Simulation summary

Within r2SCAN ΔSCF, an O atom (neighbours Ga at 1.82 Å (which has 4 O), Zn at 1.88 Å (4 O), In at 2.13 Å (6 O)) in amorphous phase of In-Ga-Zn-O with 2:1:2 cation stoichiometry (defect-free, quenched sample 2) (remark: not checked against measurements; a learned potential made the glass) is found to have a XPS chemical shift ΔEb of the O 1s level relative to its mean in the defect-free film of 0.32 eV.

H on P's site in zinc-blende AlP (F-43m) (charge +2, H relaxed off the site, no free-carrier scattering, 1e20 defects/cm³) was studied in PBEsol (partly with r2SCAN force constants) + T-matrix and Boltzmann transport (remark: the same calculation in r2SCAN missed its lab check on dopants that give free carriers; the defect's scattering is probably a little low), where its κ_lat(200 K) equals 45.4 W m-1 K-1, its κ_lat(400 K) equals 26.6 W m-1 K-1 and its κ_lat(600 K) equals 19.4 W m-1 K-1.

Within r2SCAN+rVV10, the reaction Ga(CH3)3(g) → Ga(CH3)2* + CH3* (dissociative adsorption; Ga(CH3)2 goes to the N atom and CH3 to the Al atom) at two bonded surface atoms (bare Al and bare N) on clean AlN (112̄0) (1.07 nm² cell) (remark: not checked against measurements) is found to have a precursor-state adsorption energy before reaction (negative = bound) of -2.36 eV and a reaction energy at the most stable site found, from separated reactants to product of -1.95 eV.

Within transition-state theory on rev-vdW-DF2//r2SCAN+rVV10 (no better than guessing on published processes), the initial uptake of HfCl4 after the inhibitor diethyl disulfide (100 Pa; a full layer wherever it stays) on bare W(110) versus amorphous Si3N4 with 4.3 NH2 and 4.3 NH per nm² (precursor at 10 Pa) (remark: this method missed its lab check on sticking probabilities; first steps on ideal surfaces, not a film's selectivity; one patch of a glass that a learned potential made; the limits are for a further step that takes 1 s or no time; the slab has a lower form; this approach missed its lab check on selectivity; uptake on Si3N4 may be too high; uptake on W(110) is rough) is found to have a lower bound on log10(r_uptake on W(110) / r_uptake on Si₃N₄) at 150 °C of -14.5, a lower bound on log10(r_uptake on W(110) / r_uptake on Si₃N₄) at 250 °C of -15.1, a lower bound on log10(r_uptake on W(110) / r_uptake on Si₃N₄) at 350 °C of -15.6, an upper estimate of log10 of the uptake rate on W(110) relative to Si₃N₄ at 150 °C of -6.3, an upper estimate of log10 of the uptake rate on W(110) relative to Si₃N₄ at 250 °C of -6.0 and an upper estimate of log10 of the uptake rate on W(110) relative to Si₃N₄ at 350 °C of -5.7.

Within PBEsol ΔSCF on r2SCAN+rVV10 geometries, a Si atom (bonded to 3 Ru of the surface) of the adsorbed product of the step SiH2* → SiH* + H* (earlier: SiH4 dissociates at its bond to H, then the fragment gives H to the face) on clean Ru(0001) (coverage 0.99 per nm²) (remark: not checked against measurements; one H had left the Si atom beforehand, which the equation doesn't show; the product may have lower forms) is found to have a Si 2p3/2 BE shift from Si with 4 bonded H neighbors in SiH₄ vapor (WF of the adsorbate-free surface added) of -3.23 eV.

gaseous Co(dmamp)3 (dmamp: 1-dimethylamino-2-methyl-2-propoxo) was studied in ωB97M-V//PBE0-D3(BJ) (remark: a ground state's spin is unsure), where its ET − EQ equals 7.5 kJ/mol and its energy of the broken-symmetry singlet relative to the quintet equals 57.3 kJ/mol.

Within transition-state theory on rev-vdW-DF2//r2SCAN+rVV10, the reaction Si-H* + MoOCl4 → Si-MoOCl3* + HCl on hydrogen-terminated 4H-SiC(0001) surface with one H bonded to each topmost Si (0.98 nm² cell, gas at 10 Pa) (remark: this method missed its lab check on sticking probabilities; a lower path may exist; a spin crossing wasn't calculated; an electron probably moves on adsorption; on the hexagonally stacked one of this polytype's two terraces; with estimated vibrations) is found to have a log10 of the rate constant from the adsorbed state in s⁻¹ at 250 °C of -12.0.

adsorbed CO on Si-terminated PtSi(011), with lattice axes ordered b < a < c (1.58 nm² cell) was studied in RPBE//rev-vdW-DF2 (remark: not checked against measurements; at best metastable in rev-vdW-DF2; lies above a mixture of thinner and denser layers in rev-vdW-DF2), where its integral adsorption energy per adsorbate at 10.1 nm⁻² (negative if bound) equals 0.14 eV.

polar o-Hf₀.₅Zr₀.₅O₂ with 6.25% of the cations replaced by Ti ((001) film at +1% biaxial strain, one quasi-random Hf15Zr15Ti2O64 cell, uniform polarization reversal with oxygen crossing the cation planes, through Pbcm) was studied in HSE06 on r2SCAN+rVV10 geometries (remark: not checked against measurements), where its switching barrier Eb equals 180.7 meV per formula unit.

Within RPBE//r2SCAN+rVV10, the etch step (*Ge)2(*GeH)Ge(OH) + HF(g) + H2O(g) → (*Ge)2(*GeH)GeF + H2O(g) + H2O(g) (HF replacing OH, with H2O as the proton's relay) on Ge(100) 2×1 with each dimer OH-capped on one atom and H-capped on the other, the OH-capped atoms all on the same side of the row (at a site where one Ge atom starts bonded to O at 1.80, Ge at 2.44, Ge at 2.45, Ge at 2.51 Å, 1.28 nm² cell) (remark: r2SCAN+rVV10 missed its lab check on barriers) is found to have an activation energy from the adsorbed state of 0.50 eV, a transition-state energy relative to the separated reactants of -0.10 eV, an energy barrier of the back reaction from the adsorbed products of 0.44 eV and an Ea,overall (largest rise from any state to a later one, incl. desorption) of 0.50 eV.

Within PBEsol, randomly distributed Rh_Al substitutional defects in RhAl (Pm3̄m) (2.8 per 100 lattice sites, or 6% of the Al sites) is found to have a closest Al···Al contact of 2.93 Å, a shortest Al–Rh distance of 2.45 Å and a closest Rh···Rh contact of 2.56 Å.

Within CCSD(T)//ωB97X-D3(BJ), the gas-phase dissociative electron attachment e⁻ + Te(NMe2)2 → Te(NMe2)⁻ + NMe2 (remark: not checked against measurements) is found to have a thermodynamic threshold (T = 0 K) of 0.18 eV.

Within r2SCAN, a Zn atom (bonded to 4 O; 3.66 Å from the defect) at an O vacancy (charge +2; the missing O was bonded to 2 Ga and 1 Zn; nearest metals Ga at 2.1 Å, Zn at 2.2 Å, Ga at 2.6 Å, Zn at 3.0 Å and In at 3.2 Å) in InGaZnO₄ in the amorphous phase (remark: not checked against measurements; a learned potential made the glass; without the cell's charged background, about 0.2 eV higher per unit of positive charge; with the core hole its sign may differ) is found to have a Zn 1s binding energy shift without final-state effects, relative to the Zn average in the defect-free film of 0.54 eV and an initial-state chemical shift of the Zn 1s XPS binding energy from the same atom's defect-free value of -0.01 eV.

Within rev-vdW-DF2, NiSi2 (Fm-3m) is found to have an enthalpy of formation at 298 K (harmonic approximation) of -0.325 eV per atom.

Within DD-RSH-CAM, an As-for-Se substitution (As_{Se}) in 2H-WSe₂ (remark: may be too deep; this method missed its lab check) is found to have a trap level Et − Ev (0/1-) of 0.19 eV and a trap depth Ec − Et (0/1-) of 1.32 eV.

An ordered monolayer of the thiol C7H8S (R-SH → RS* + H*, R = benzyl, H* on a surface anion) on bare Cu2O(111) was studied in r2SCAN+rVV10 on rev-vdW-DF2 geometries (remark: not checked against measurements; a non-stoichiometric surface may be more stable; a small difference, which magnifies errors; at one density or more, the molecules pull a cation off the surface, and may etch it; at one density or more, includes a rearrangement of the surface), where its ΔE per added molecule (3.23 → 4.84 molecules/nm², ΔE < 0 favorable) equals -1.9 eV.